CF3COOH adsorbed on bare Ru(0001) (coverage 0.99 per nm², intact) was studied in r2SCAN+rVV10 (remark: this method missed its lab check), where its adsorption energy (negative if bound) equals -1.41 eV. N on Si's site in β-Si3N4 [P63/m] (charge 0, spin 1/2, about C1 symmetry, nucleus: Si with 4 N at 1.71 to 1.83 Å, 3.0 Å from the atom with the most spin) was studied in DD-PBE0 on HSE06 geometries, where its net spin on the atom (in its Voronoi cell) equals 0.007 electrons. the GeI2 + Br⁺ + 2e⁻ channel in the electron ionization of gas-phase GeBrI2 was studied in r2SCAN-D4//ωB97X-D3(BJ) (remark: not checked against measurements), where its thermochemical threshold energy at 0 K equals 13.68 eV. Within r2SCAN with HSE06 band edges, Cu in an interstitial position (Cu_{i}) in ZnSe (growth conditions chosen to minimise the dopant's formation energy, Cu chemical potential 0 eV referenced to the element) (remark: a lower state may be missing; not checked against measurements) is found to have a formation energy with Fermi level at valence band top (charge +1) of 0.12 eV, a formation energy with Fermi level at valence band top (charge -1) of 5.59 eV and a formation energy with Fermi level in mid gap of 1.33 eV. Within DFT-HSE06, a vacancy–F defect pair (VO–FO) in monoclinic HfO2 (charge 0, spin 1/2, on the O site with 4 Hf at a mean 2.20 Å and the O site with 3 Hf at a mean 2.08 Å, about C1 symmetry, nucleus: Hf with 5 O at 2.09 to 2.22 Å and 1 F at 2.21 Å, with the most spin) is found to have a net spin on the atom (in its Voronoi cell) of 0.346 electrons, a net s spin on the atom (in its PAW sphere) of 0.002 electrons, a net p spin on the atom (in its PAW sphere) of 0.004 electrons and a net d spin on the atom (in its PAW sphere) of 0.260 electrons. Interstitial Si in ZrSi [Cmcm] was studied in DFT-r2SCAN (remark: not checked against measurements), where its migration volume (along c) equals 8.5 Å³, its Vineyard attempt frequency (along c) equals 5.5 THz and its magnitude of the saddle's imaginary frequency (along c) equals 1.6 THz. Ge diffusing interstitially in low quartz (SiO2) (path: the lowest for long-range travel along one line, charge +2) was studied in DFT-r2SCAN (remark: not checked against measurements), where its migration barrier at a hydrostatic volume change of -1.5% equals 0.106 eV, its migration barrier at a hydrostatic volume change of +1.5% equals 0.112 eV, its migration barrier at -2% biaxial strain in the (001) plane equals 0.104 eV, its migration barrier at +2% biaxial strain in the (001) plane equals 0.119 eV, its migration barrier at -1% strain under uniaxial stress along [100] in the most favourable orientation equals 0.098 eV and its migration barrier at +1% strain under uniaxial stress along [100] in the most favourable orientation equals 0.083 eV. The reaction CoCp(CO)2 → Co(C5H5)(CO)* + CO* (dissociative adsorption) on bare Ir(111) surface (1.02 nm² supercell) was studied in rev-vdW-DF2//r2SCAN+rVV10 (remark: not checked against measurements; its electronic state is in doubt; other bonds change too), where its reaction energy (from the separated reactants to the product) equals -3.65 eV. the gas-phase reaction Hf(CH3O)(MeCp)2(CH3) + Si(OH)(NH2)3 → Hf(OSi(NH2)3)(CH3O)(MeCp)(CH3) + MeCpH (second reactant: a molecular model of a silanol on nitride; surface modeled: silicon nitride; MeCpH: 1-methylcyclopentadiene) was studied in ωB97X-D3(BJ), where its Hf-O distance (new bond in the first product) equals 1.96 Å, its Hf-O Mayer bond order (new bond in the first product) equals 0.98, its Hirshfeld charge on the Hf in the first product equals 0.70 e, its H-C distance (new bond in the second product) equals 1.11 Å and its H-C Mayer bond order (new bond in the second product) equals 0.92. Within PBE0-D3(BJ)//ωB97X-D3(BJ) (ωB97X-V for some structures), the Ru(C6H6)···Si(NH2)4 precursor complex en route to RuH(NHSi(NH2)3)(C6H6) in the gas phase (triplet; second reactant: a molecular model of an amino group; surface modeled: silicon nitride) (remark: not checked against measurements) is found to have an enthalpy at 298 K relative to the separated reactants of -110.7 kJ/mol. substitutional O on the N site in the TiN(001)/m-HfO2(010)/TiN(001) metal–insulator–metal stack (depth in electrode 4.2 Å (from interface 2), coordination 6 Ti, sheet density 9.4×10¹³ cm⁻²) was studied in DFT-PBEsol (remark: one site in one model; only its sign was checked against measurements), where its shift of the electron barrier (positive if the effective work function rises) equals 0.00 eV. Within ωB97M-V//ωB97X-D3(BJ), the gas-phase dissociative electron attachment e⁻ + La(vinyl)Cl2 → La(vinyl)Cl⁻ (rearranged) + Cl (remark: not checked against measurements) is found to have a thermochemical threshold energy at 0 K of 4.65 eV.